First-principles data

compound & symmetry & system & functional & remark & result \\
\hline
loss of one H atom from adsorbed CH3 to the Mo(321) surface, leaving CH2* and H* & - & - & RPBE//rev-vdW-DF2 & not checked against measurements & energy change of the surface reaction, each species adsorbed on its own 0.04 eV \\
S diffusion along the Σ5 (310)[001] symmetric tilt grain boundary in fcc Cu & - & - & RPBE & the same calculation in r2SCAN missed its lab check & Em of the substitutional S–Cu vacancy pair along [001] 0.49 eV; Em of the substitutional S–Cu vacancy pair along [1-30] 0.60 eV; S interstitial/interstitialcy migration energy, [001] direction 0.31 eV; S interstitial/interstitialcy migration energy, [1-30] direction 0.89 eV \\
gaseous GaCl2(OiPr) & - & - & PBE0-D3(BJ) & - & permanent dipole moment 1.94 D; highest occupied molecular orbital eigenvalue, ε_HOMO -8.43 eV; theoretical HOMO/LUMO gap, ΔEH-L 6.84 eV; vibrational zero-point energy 264.7 kJ/mol; entropy at 298 K and standard pressure 423 J/(mol K); harmonic wavenumber of the strongest infrared band 1011 1/cm \\
amorphous SiO2 with 4.1 OH/nm² & - & reaction O-H* + Mo(NtBu)2(NMe2)2 → O-Mo(NtBu)(NHtBu)(NMe2)2* (Mo(NtBu)2(NMe2)2 = bis(tert-butylimido)bis(dimethylamido)molybdenum), in-plane cell area 1.45 nm², pressure of the gas 10 Pa & transition-state theory on rev-vdW-DF2//r2SCAN+rVV10 & this method missed its lab check on sticking probabilities; a lower path may exist; one patch of a glass that a learned potential made; the adsorbed and transition states count from slightly different forms of the surface; the reference surface relaxed to a lower form; the slab has a lower form; with estimated vibrations & log k (base 10, k in s⁻¹) for the surface reaction from the adsorbed state at 250 °C 8.5 \\
clean Ru(0001) & - & reaction [C4H9N]H* + HfCl4 → [C4H9N]HfCl3* + HCl at a full inhibitor layer of butylamine (bound by BuNH2 → C4H10N* + ½ H2; 2.5 per nm²), 1.57 nm² surface unit cell & optB88-vdW//r2SCAN+rVV10 & not checked against measurements; from a constrained structure, not a true saddle; the products lie above the transition state & transition-state energy relative to the separated reactants 0.63 eV \\
β-Si3N4 & P63/m & Si on N's site next to a vacancy of N, on the N site with 3 Si neighbours at a mean 1.74 Å and the N site with 3 Si neighbours at a mean 1.74 Å, net spin 1 μB at charge -1 and 0 μB at charge -2 & r2SCAN & one charge is never the lowest (negative U) & mass-weighted displacement ΔQ between charge states -1 and -2 1.76 amu^½ Å; maximum ionic displacement between the -1 and -2 charge states 0.17 angstrom \\
polar orthorhombic (Pca21) HfO2 with Ca on 3.12% of the cation sites and compensating vacancies on 1.56% of the O sites & - & (001) film at -2% biaxial strain, one quasi-random Hf31CaO63 cell & LDA & not checked against measurements & lattice constant a 5.082 angstrom; b lattice parameter 4.881 angstrom; lattice parameter c 5.090 angstrom \\
SnCu2Te3 & Imm2 & r2SCAN-relaxed structure, a < c < b & r2SCAN & without dispersion, so weakly bound layers or chains may lie too far apart; its Fermi surface is small, so slight doping could change this greatly; it has a gap, or nearly one, in some functional, so may be no metal & vF (Fermi-surface average) 3.77 ×10⁵ m/s \\